First-principles data

Within PBEsol ΔSCF on r2SCAN+rVV10 geometries, an O atom (in C6H15O3Si; bonded to C and Si, and to Hf of the surface; one of 2 alike) of the adsorbed product of the step O-H* + Si(OEt)4 → O-Si(OEt)3* + EtOH on hydroxylated monoclinic HfO2(-111), with 2.3 terminal OH and 2.3 bridging OH per nm² (coverage 0.76 per nm²) (remark: not checked against measurements; the product may have lower forms) is found to have an O 1s CLS (ref. O bonded to C and Si in Si(OEt)4 gas) of -0.38 eV.
Within PBEsol ΔSCF on HSE06 geometries, an O atom (bonded to 2 Ga at 1.91 to 1.93 Å and 1 Zn at 1.98 Å; 4.2 Å into the amorphous InGa3Zn2O8 from the interface) in a stack of amorphous InGa3Zn2O8 capped with amorphous Al2O3 (remark: atoms' shifts narrowly missed their lab check; one small model of the interface) is found to have an O 1s XPS peak shift towards higher binding energy from the average position inside the amorphous InGa3Zn2O8 of 0.72 eV, an O 1s XPS shift (initial-state part, referenced to the average peak position inside the amorphous InGa3Zn2O8 film) of 0.77 eV and an O 1s binding-energy shift due to final-state effects (reference: average line inside the amorphous InGa3Zn2O8 film) of -0.05 eV.
An O atom (bonded to 3 Al at 1.84 to 1.92 Å and 1 Hf at 2.53 Å; 1.3 Å into the amorphous Al2O3 from the interface) in a stack of amorphous Al2O3 capped with amorphous HfO2 was studied in PBEsol ΔSCF on HSE06 geometries (remark: atoms' shifts narrowly missed their lab check; one small model of the interface; the band offset between the layers probably has the wrong sign), where its O 1s XPS peak shift towards higher binding energy from the average position inside the amorphous HfO2 equals 0.81 eV, its O 1s XPS shift (initial-state part, referenced to the average peak position inside the amorphous HfO2 film) equals 0.10 eV and its O 1s binding-energy shift due to final-state effects (reference: average line inside the amorphous HfO2 film) equals 0.71 eV.
An O atom (bonded to 3 Si at 1.77 to 1.80 Å; 1.8 Å from the defect's centre; 0.1 Å into the amorphous SiO2 from the interface) at a Si dangling bond (backed by three O) (charge +1; 1.5 Å into the amorphous SiO2 from the interface) in a stack of SiO2 on (001) silicon (model 2) was studied in HSE06 ΔSCF (remark: atoms' shifts narrowly missed their lab check; one small model of the interface), where its O 1s core-level shift with respect to the mean binding energy in the interior of a-SiO2 without the defect equals 1.30 eV.
An O atom (bonded to C, and to Ga of the surface; accepting an H bond from O) of intact adsorbed acetylacetone (enol) on clean GaAs(110) (coverage 0.74 × 10¹⁴ cm⁻²) was studied in PBEsol ΔSCF on r2SCAN+rVV10 geometries (remark: not checked against measurements; less sure, as electrons probably drifted into a level that the hole pulls down), where its ΔEB(O 1s) vs. C-bound O in Hacac(g) equals 0.21 eV.
An O atom (neighbours Ga at 1.91 Å (which has 4 O), In at 2.21 Å (4 O), In at 2.33 Å (6 O), In at 2.42 Å (6 O); 1.95 Å from the defect) at an O vacancy (charge +2; the missing O was bonded to 3 In and 1 Zn; nearest metals In at 2.2 Å, Zn at 2.3 Å, In at 2.4 Å, In at 2.6 Å and Ga at 3.1 Å) in a-InGaZnO4 was studied in LAK ΔSCF on r2SCAN geometries (remark: not checked against measurements; a learned potential made the glass; without the cell's charged background, about 0.2 eV higher per unit of positive charge), where its O 1s XPS binding energy shift vs. the mean over O atoms in the defect-free film equals 0.77 eV.
Within r2SCAN ΔSCF on HSE06 geometries, an O atom (bonded to 2 Si at 1.60 to 1.68 Å with an angle of 147°; 2.6 Å from the defect's centre; at the Si0.75Ge0.25/SiO2 interface at the channel's upper face) at interstitial H (charge +1; 0.9 Å into the Si0.75Ge0.25 from the Si0.75Ge0.25/SiO2 interface at the channel's upper face) in a stack of HfO2/SiO2 on Si0.75Ge0.25(001) pseudomorphically strained to Si (remark: atoms' shifts narrowly missed their lab check; one small model of the interface; the alloy is an ordered stand-in) is found to have an O 1s core-level shift (CLS) referenced to the mean binding energy within the a-SiO2 on the channel's upper side in the absence of the defect of -0.07 eV.
An O atom (in C4H10AlO4; bonded to C and O; accepting an H bond from O) of the adsorbed product of the step O-AlMe(OiPr)* + O3 → O-Al(OiPr)(OOOMe)* (earlier: AlMe2(OiPr) monomer binds at O-H and loses Me as CH4) on OH-terminated α-cristobalite SiO2(101) bearing 4.9 single Si–OH groups per square nanometer (coverage 0.61 × 10¹⁴ cm⁻²) was studied in HSE06 ΔSCF on r2SCAN+rVV10 geometries (remark: not checked against measurements; the product may have lower forms; less sure, as electrons probably drifted into a level that the hole pulls down), where its O 1s XPS chemical shift referenced to the O-bonded O atom of gas-phase O3 equals -1.99 eV.
Within LAK ΔSCF on r2SCAN geometries, an O atom (bonded to 2 Hf at 2.03 to 2.13 Å and 1 Ti at 2.08 Å; 2.8 Å from the defect's centre; 2.1 Å into the amorphous HfO2 from the electrode's outer plane) at an O vacancy (2.1 Å into the amorphous HfO2 from the electrode's outer plane) in a stack of junction of amorphous HfO2 and amorphous SiO2 between TiN(001) slabs with its oxygen content raised by 1.7 atoms per square nanometer (remark: atoms' shifts narrowly missed their lab check; one small model of the interface; includes a wider rearrangement of the stack; atoms move off their sites) is found to have an O 1s core-level shift relative to the same atom in the defect-free structure of -0.05 eV.
Within r2SCAN ΔSCF on HSE06 geometries, an O atom (bonded to 1 H at 0.98 Å and 3 Zn at 2.00 to 2.09 Å; bonded to the added H; 5.3 Å into the amorphous InGaZn4O7 from the interface) at Sn on Zn's site with added H (charge +3; 3.3 Å into the amorphous InGaZn4O7 from the interface) in a stack of amorphous InGaZn4O7 capped with amorphous Al2O3 (remark: atoms' shifts narrowly missed their lab check; one small model of the interface) is found to have an O 1s core-level shift relative to the same atom in the defect-free structure of 2.38 eV.
Within HSE06 ΔSCF on r2SCAN geometries, an O atom (neighbours Zn at 1.97 Å (which has 4 O), In at 2.10 Å (6 O), In at 2.16 Å (5 O), In at 2.31 Å (5 O)) in amorphous indium gallium zinc oxide with an atomic ratio of In:Ga:Zn = 3:1:2 (pristine, quenched model 1) (remark: not checked against measurements; a learned potential made the glass) is found to have an O 1s XPS binding energy shift vs. the mean over O atoms in the defect-free film of -0.21 eV.
Within HSE06 ΔSCF on r2SCAN geometries, an O atom (neighbours Ga at 1.80 Å (which has 4 O), In at 2.15 Å (5 O), In at 2.19 Å (5 O); 2.53 Å from the defect) at an O vacancy holding one H (charge +1; as H on metal; the missing O was bonded to 1 In, 2 Ga and 1 Zn; nearest metals Ga at 1.8 Å, Zn at 2.0 Å, Ga at 2.3 Å, In at 2.6 Å and In at 3.3 Å) in amorphous In-Ga-Zn oxide (In:Ga:Zn = 2:1:3) (remark: not checked against measurements; a learned potential made the glass; without the cell's charged background, about 0.2 eV higher per unit of positive charge) is found to have an O 1s XPS binding energy shift vs. the mean over O atoms in the defect-free film of -0.21 eV.
An O atom (in C10H10Co2O4; bonded to C; O-C 1.15 Å; one of 2 alike) of reacted dicobalt hexacarbonyl tert-butylacetylene (split into C10H10Co2O4 (on Ir), CO (on Ir and O) and CO2 (with O from the slab, with no bond to the surface)) on (111) surface of iridium with 25% of its fcc hollows occupied by oxygen in a 2×2 superstructure (coverage 0.98 × 10¹⁴ cm⁻²) was studied in RPBE ΔSCF on r2SCAN+rVV10 geometries (remark: not checked against measurements; other products may be lower), where its core-level O 1s binding-energy shift (relative to O bonded to C in gaseous CCTBA, after adding the adsorbate-free surface's work function) equals -1.93 eV.
An O atom (bonded to 4 Hf at 2.09 to 2.26 Å; 5.3 Å into the orthorhombic HfO2 from the interface) in a stack of interface model of orthorhombic HfO2(100) on a-SiO2 was studied in PBEsol ΔSCF on HSE06 geometries (remark: atoms' shifts narrowly missed their lab check; one small model of the interface), where its O 1s CLS (ref. mean BE inside o-HfO2) equals 0.26 eV, its initial-state part of the O 1s shift (relative to the mean line inside the orthorhombic HfO2) equals 0.22 eV and its final-state (screening) part of the O 1s shift (relative to the mean line inside the orthorhombic HfO2) equals 0.04 eV.
As on O's site in monoclinic ZrO2 [P21/c] (charge -1, on the O site with 3 Zr at 2.05 to 2.16 Å, atom: O with 3 Zr at 2.09 to 2.20 Å and 1 O at 2.67 Å, 2.7 Å from the defect) was studied in PBEsol ΔSCF on r2SCAN geometries (remark: such values missed their lab check), where its O 1s core-level shift relative to the same site in the perfect crystal equals -0.60 eV and its O 1s core-level shift with respect to the site-averaged pristine bulk value equals -0.82 eV.
An O atom (neighbours In at 2.19 Å (which has 6 O), In at 2.20 Å (5 O), In at 2.25 Å (6 O)) in amorphous indium gallium zinc oxide with an atomic ratio of In:Ga:Zn = 10:1:1 (pristine, quenched model 4) was studied in HSE06 ΔSCF on r2SCAN geometries (remark: not checked against measurements; a learned potential made the glass), where its O 1s XPS binding energy shift vs. the mean over O atoms in the defect-free film equals -0.24 eV.